Computed values

crystal & symmetry & case & theory & remark & result \\
\hline
Cu2ZnSiS4 & Pc & P on Si's site & HSE06 & - & (0/+) donor level above the valence band 1.81 eV; donor ionization energy (0/+) 1.24 eV; acceptor ionization energy (-/0) 1.86 eV; (-/0) acceptor level below the conduction band 1.19 eV; (2-/-) double acceptor level above the valence band 2.99 eV; (2-/-) double acceptor level below the conduction band 0.07 eV \\
Ga2InAu2(10-11) surface & P63/mmc, #194 & outermost layer InGa, subsurface Au and, on the other side, outermost layer Ga, subsurface Ga & r2SCAN & - & mean surface excess energy per unit area 0.91 J/m^2; average tensile surface stress (τ_11 + τ_22)/2 0.0 N/m \\
Rb2TbYO4 & P-3m1 & Zr on Y's site, in the growth that favours it most & r2SCAN with HSE06 band edges & further charges may be stable & E_form at the VBM (q = +1) -3.23 eV; E_form at the VBM (q = 0) 1.22 eV \\
GeP2Se6 & R3 & - & r2SCAN+rVV10 & - & calculated energy band gap of an isolated layer 0.92 eV; calculated smallest direct gap of the isolated layer 0.97 eV \\
diamond (carbon) & - & defect pair of substitutional As and substitutional N & r2SCAN & - & (+/2+) double donor level above the valence band 1.69 eV; (0/+) donor level above the valence band 2.48 eV \\
Bi2Ca6AsP & P21/c, #14 & C dopant on an As site, under the most favorable growth conditions for the defect & r2SCAN+rVV10 with HSE06 band edges & - & formation energy (E_F = E_g/2) 2.50 eV \\
ZnPt2NiSc4(10-11) surface & R-3m, #166 & outermost layer a half-occupied layer of Zn, subsurface Sc & r2SCAN & - & vertical relaxation of surface zinc (negative towards the centre of the slab) -0.11 Å \\
ScSbSe3 & P21/m & Sb on Se's site, site 2e at 0.4 0.25 0.16 & HSE06 & - & acceptor ionization energy (-/0) 0.03 eV; (-/0) acceptor level below the conduction band 1.10 eV \\